compound & space group & functional & result \\
\hline
tristrontium uranate & P2$_{1}$/c, No. 14 & DFT (r2SCAN) & hole mass 8° off the a-axis 2.3 m_0; m$_{h}$* (∥ b) 2.4 m_0; m$_{h}$ at 8° to the (001) plane normal 6.5 m_0 \\
Cr$_{4}$Mn$_{5}$O$_{12}$ & P$\bar{1}$, No. 2 & r²SCAN+U & hole mass 2° off the a-axis 1.6 m_0; hole mass 17° off the (010) normal 5.8 m_0; hole effective mass along a direction 17° from [01$\bar{1}$] 34 m_0 \\